We ran PBEsol on HSE06 geometries on P on Al's site in wurtzite AlN (P63mc) (charge -3, spin 1/2, about C1 symmetry) (remark: this charge is never the stable one) and found that its sum of Al atomic spin populations is 0.16 electrons, its sum of N atomic spin populations is 0.37 electrons and its sum of P atomic spin populations is 0.47 electrons.
When a Zn atom occupying an Al lattice site (Zn_Al) in sapphire (Al2O3) (charge +1, spin 1, about C3 symmetry) is calculated with r2SCAN on HSE06 geometries, the sum of Al atomic spin populations is -0.03 electrons, the sum of O atomic spin populations is 1.82 electrons and the sum of Zn atomic spin populations is 0.20 electrons.